Computed values

1T-HfSe$_{2}$ (P-3m1), -3% (0001) biaxial strain | PET-OMat-S+D3(BJ) (machine-learned potential) (remark: without LO-TO splitting) | maximum zone-center phonon frequency (no LO-TO splitting) 232 cm^-1
B$_{2}$HgO$_{6}$Sr$_{2}$ (R-3m), -3% (0001) biaxial strain | PBE | average volume per atom 13.1 Å3/atom
Ga3AsP2O12 (C2), -0.8% biaxial strain in the (100) plane | MACE-MPA-0+D3(BJ) (machine-learned potential) | strain-induced change in total energy 0.412 meV atom⁻¹ | mean biaxial stress (tension positive) -0.621 GPa
wurtzite AlSb (P6$_{3}$mc), +2.4% (0001) biaxial strain | HSE06@PBE | calculated bandgap energy 1.11 eV; vs lab value: unstrained AlSb (zincblende, F-43m): band gap 1.63 eV